r2SCAN+rVV10 run on SiCl4 adsorbed on the clean RuAl(110) surface, undissociated, 1.00 molecules/nm² (remark: at best metastable, as a reacted form is lower in r2SCAN+rVV10) finished: net Bader charge on the adsorbate = -0.06 e, work function change on adsorption = -0.70 eV
ωB97X-D3(BJ) run on gaseous PtO(OH), name: hydroxooxoplatinum finished: harmonic wavenumber (mode 1 of 6 in ascending order) = 111 cm-1, harmonic wavenumber (mode 2 of 6 in ascending order) = 408 cm-1, harmonic wavenumber (mode 3 of 6 in ascending order) = 723 cm-1, harmonic wavenumber (mode 4 of 6 in ascending order) = 731 cm-1, harmonic wavenumber (mode 5 of 6 in ascending order) = 955 cm-1, harmonic wavenumber (mode 6 of 6 in ascending order) = 3841 cm-1
LAK run on RhSn2 (I4/mcm), r2SCAN structure finished: ballistic conductance per area (across the (001) plane) = 0.431 ×10¹⁵ S/m², ballistic conductance per area (across the (100) plane) = 0.562 ×10¹⁵ S/m², ballistic conductance per area (across the (110) plane) = 0.519 ×10¹⁵ S/m², ballistic conductance per area (across the (101) plane) = 0.480 ×10¹⁵ S/m², ballistic conductance per area (across the (111) plane) = 0.490 ×10¹⁵ S/m²
r2SCAN-D4/SMD//B3LYP-D4 run on H2O + SiH(GeH3)(SiH3)2 reaction yielding SiH(OH)(GeH3)(SiH3) + SiH4 in water, undissociated solutes at 1 mol L⁻¹ in pure water, no explicit solvent molecules (remark: checked against only a few measurements) finished: Gibbs energy of reaction at 25 °C = -54.3 kJ/mol
PBEsol on r2SCAN+rVV10 geometries run on vacuum-separated Hf0.5Zr0.5O2 (101) slab containing 5 cation planes and constructed from the tetragonal structure (space group P42/nmc), indexed with a = 3.6 Å, b = 3.6 Å, c = 5.2 Å, Hf and Zr on alternating planes, each surface with 4 NH in place of O per 45 Å² (remark: not checked against measurements; sensitive to the arrangement of H) finished: magnitude of the difference between its faces' vacuum levels = 0.02 eV
PBE0-D3(BJ)//ωB97X-D3(BJ) run on electron-attachment-induced cleavage of vapor-phase RhClBr2 into neutral RhBr2 and the atomic chlorine anion (remark: not checked against measurements; a ground state's spin is unsure) finished: thermochemical threshold energy at 0 K = -1.38 eV
rev-vdW-DF2 run on H2 on the Al/Ni-terminated (110) surface of NiAl at an initial Cl coverage of 8.5 atoms nm⁻², A = 0.94 nm² finished: H-H bond length within the adsorbate = 0.75 Å
CCSD(T)//ωB97X-D3(BJ) run on gas-phase ion-pair formation e⁻ + AlMe(SH) → AlMe⁺ + SH⁻ + e⁻ (remark: not checked against measurements) finished: thermochemical threshold energy at 0 K = 8.12 eV
RPBE-D3//r2SCAN+rVV10 run on HCHO adsorbed at the fluorinated (-111) face of monoclinic HfO2, 18.3 F per square nanometre, undissociated, 0.76 molecules/nm² (remark: not checked against measurements; the surface is metastable, as it has a lower form; a bond of the surface opens) finished: adsorption energy (negative if bound) = -0.54 eV
r2SCAN meta-GGA run on SiO2 (P3121), cleavage on the (10-11) plane, α-quartz structure, a corrugated cut whose sides interlock by 0.76 Å, with O outermost on both sides (remark: not checked against measurements; the slab may have begun to change phase, so it may depend on the thickness; the indices depend on the axes' setting, which may be turned 180° about c from the usual one) finished: relaxed work of separation (both faces together, in the 1×1 cell) = 2.29 J/m²
r2SCAN meta-GGA run on diamond-cubic Ge (Fd-3m), Se on Ge's site finished: unpaired electrons (charge +2) = 0.0, unpaired electrons (charge +1) = 1, unpaired electrons (charge 0) = 0.0, local moment on the Se atom (charge +1, in its PAW sphere) = 0.08 μB
HSE06 hybrid DFT run on interstitial H near the interface of monoclinic HfO2(001) on amorphous SiO2, 1.5 Å into the amorphous SiO2 from interface 1, bonded to 1 O at charge +1, bonded to 1 Hf + 1 Si at charge -1 (remark: one site in one model; the H stays a proton, with its electrons on the stack's own atoms; this method missed its lab check) finished: isotropic Hf-177 hyperfine coupling of the atom with the most spin (charge state 0) = -33.6 MHz